Task: estimate the r2SCAN+rVV10 result for monoclinic Sr6AsP2N in P2_1/c.
Answer: effective mass of electrons 0.25 m₀

Q: What does DFT-r2SCAN give for monoclinic BaAl3Ge2 in C2/m?
A: The density of states at the Fermi level is 0.17 per eV per atom.

Q: What does DFT-r2SCAN give for LaRhPdP2 in P4/nmm?
A: The average La Bader charge is 1.63 e, the average Rh Bader charge is -0.39 e, the average Pd Bader charge is -0.26 e and the average P Bader charge is -0.49 e.

Q: What does DFT-r2SCAN give for tetragonal MgInSn6 in P4/mmm?
A: The reflectivity at 450 nm is 86 %, the reflectivity at 550 nm is 86 %, the reflectivity at 633 nm is 86 % and the reflectivity at 650 nm is 86 %.

Q: What does GW (G0W0@r2SCAN) give for ScInS2 in P63/mmc?
A: The computed E_gap is 1.2 eV.

Task: estimate the DFT-r2SCAN result for tetragonal Ti2CoIr2CuGa2 in P-4m2.
Answer: density of states at the Fermi level 0.55 per eV per atom

Q: What does DFT-r2SCAN give for tetragonal Ti2Co2Rh2ZnAl in P-4m2?
A: The modulus of elasticity in shear is 80.4 GPa, the modulus of elasticity in tension is 211 GPa, the Poisson's ratio is 0.31, the crystal density is 8.06 g/cc, the inverse volume compressibility is 186 GPa and the universal anisotropy is 0.93.

Q: What does DFT-r2SCAN give for monoclinic ordered Ga0.5Al0.5 in C2/m (remark: metallic, and in good metals electrons carry most of the heat)?
A: The B/G ratio is 5.99, the speed of sound (longitudinal) is 4.30 km/s, the sound velocity v_T (shear mode) is 1.59 km/s, the v_m is 1.81 km/s, the Debye temperature (Θ_D) is 211 K and the κ_ph,min is 0.64 W m-1 K-1.